## Sc6SnGeTe4 (C2/m)
PBEsol results
mean density of states in a window of roughly ±0.4 eV centred on EF: 0.471 states/eV per atom

## Cu3Ta13 (Amm2)
r²SCAN+SOC results
mean density of states in a window of roughly ±0.4 eV centred on EF: 0.891 states/eV per atom

## Sn2SbTe2Se (Pm)
optB88-vdW results
mean density of states in a window of roughly ±0.4 eV centred on EF: 0.270 states/eV per atom

## Hf6MoCo5 (No. 71)
r²SCAN results
mean density of states in a window of roughly ±0.4 eV centred on EF: 0.486 states/eV per atom
spin polarization near EF: 47.20 %
maximum local spin moment: 1.326 μ_B

## Cs3RbIr2Cl2Br10 (No. 25), at 4 GPa
BEEF-vdW results
mean density of states in a window of roughly ±0.4 eV centred on EF: 0.619 states/eV per atom

## LiTi2PbO6 (No. 15)
WC results
mean density of states in a window of roughly ±0.4 eV centred on EF: 0.189 states/eV per atom

## CaCu2O3 (No. 59), +3% strain along the [100] axis, no transverse cell relaxation
LAK results
mean density of states in a window of roughly ±0.4 eV centred on EF: 0.291 states/eV per atom

## W2Re2S5Te3 (No. 156), (0001) biaxial strain, ε = +2%
SCAN+rVV10 results
mean density of states in a window of roughly ±0.4 eV centred on EF: 0.374 states/eV per atom
strain energy Es: 9.745 meV per atom
average in-plane stress (σxx + σyy)/2 (tensile > 0): 3.824 GPa

## Ba3Sc2HfO9 (P-3m1), -1% biaxial strain in the (0001) plane
rSCAN results
mean density of states in a window of roughly ±0.4 eV centred on EF: 0.789 states/eV per atom

## Cu9AuSn2 (P4/mmm), on the lattice of Pd9AuSn2
r²SCAN results
mean density of states in a window of roughly ±0.4 eV centred on EF: 0.322 states/eV per atom

## Mn3Pd5 (No. 10)
vdW-DF2 results
mean density of states in a window of roughly ±0.4 eV centred on EF: 0.563 states/eV per atom
maximum local spin moment: 3.643 μ_B
experiment: Mn3Pd5 (orthorhombic, Cmmm): ordered moment 4.2 μB (powder, for Mn, one of two inequivalent Mn sites, neutron diffraction)

## Zr4Ti4CuAg3 (Cm), +3% biaxial strain in the (010) plane
r²SCAN results
mean density of states in a window of roughly ±0.4 eV centred on EF: 0.813 states/eV per atom
strain energy Es: 14.03 meV per atom
average in-plane stress (σxx + σyy)/2 (tensile > 0): 3.838 GPa

## CoPt2 (No. 71), magnetic configuration: parallel
PBEsol results
mean density of states in a window of roughly ±0.4 eV centred on EF: 1.182 states/eV per atom
spin polarization near EF: -33.38 %
maximum local spin moment: 1.908 μ_B

## Ti2Pt3S3Se7 (No. 156)
GFN1-xTB (tight binding) results
mean density of states in a window of roughly ±0.4 eV centred on EF: 0.879 states/eV per atom

## TaTiP (No. 62)
BEEF-vdW results
mean density of states in a window of roughly ±0.4 eV centred on EF: 0.427 states/eV per atom

## HfTi2PdNi3P4 (No. 6)
AM05 results
mean density of states in a window of roughly ±0.4 eV centred on EF: 0.386 states/eV per atom

## PdNi7Ge4 (No. 164)
r²SCAN results
mean density of states in a window of roughly ±0.4 eV centred on EF: 0.517 states/eV per atom

## C12H4Sb2Se2 (P-1)
r²SCAN+D3(BJ) results
mean density of states in a window of roughly ±0.4 eV centred on EF: 0.111 states/eV per atom

## Mn3Co2Ni7 (Pmmm), at 8 GPa
r²SCAN results
mean density of states in a window of roughly ±0.4 eV centred on EF: 0.735 states/eV per atom
spin polarization near EF: -26.94 %
maximum local spin moment: 3.411 μ_B

## Sn7Pb6Si (No. 160)
LDA results
mean density of states in a window of roughly ±0.4 eV centred on EF: 0.218 states/eV per atom

## Cr3Hf2Ta3C8 (No. 10), +4.5% strain applied along the [001] axis
r²SCAN results
mean density of states in a window of roughly ±0.4 eV centred on EF: 0.331 states/eV per atom
spin polarization near EF: 40.44 %
maximum local spin moment: 2.458 μ_B

## Zr5CdPb3 (No. 193), (0001) biaxial strain, ε = -1%
PBEsol results
mean density of states in a window of roughly ±0.4 eV centred on EF: 0.749 states/eV per atom
strain energy Es: 4.097 meV per atom
average in-plane stress (σxx + σyy)/2 (tensile > 0): -2.673 GPa

## Pd3Fe7 (No. 12), AFM stacking of FM (010) layers
HSE06 results
mean density of states in a window of roughly ±0.4 eV centred on EF: 0.426 states/eV per atom
maximum local spin moment: 3.454 μ_B

## Ge3Se4 (Pbam)
r²SCAN results
mean density of states in a window of roughly ±0.4 eV centred on EF: 0.365 states/eV per atom

## IrCoNi2Si8 (No. 166), at 6 GPa
HISS results
mean density of states in a window of roughly ±0.4 eV centred on EF: 0.134 states/eV per atom

## Ca2Ag (Pnma)
r²SCAN-L results
mean density of states in a window of roughly ±0.4 eV centred on EF: 0.796 states/eV per atom

## Pd5Al (No. 59)
revTPSS results
mean density of states in a window of roughly ±0.4 eV centred on EF: 0.856 states/eV per atom

## CaLaPt2Ni6B2 (P6/mmm), +2% biaxial strain in the (0001) plane, other dimensions held
r²SCAN results
mean density of states in a window of roughly ±0.4 eV centred on EF: 0.455 states/eV per atom
strain energy Es: 12.11 meV per atom
average in-plane stress (σxx + σyy)/2 (tensile > 0): 6.883 GPa

## Nb3Ru5Cu4 (No. 47)
LDA results
mean density of states in a window of roughly ±0.4 eV centred on EF: 0.676 states/eV per atom

## TiPt2Ni (No. 139)
LDA results
mean density of states in a window of roughly ±0.4 eV centred on EF: 0.769 states/eV per atom

## In5Ga3P8 (No. 12)
optB86b-vdW results
remark: doubtful
mean density of states in a window of roughly ±0.4 eV centred on EF: 0.457 states/eV per atom

## Ga3NAs2 (No. 156)
MS1 results
mean density of states in a window of roughly ±0.4 eV centred on EF: 0.080 states/eV per atom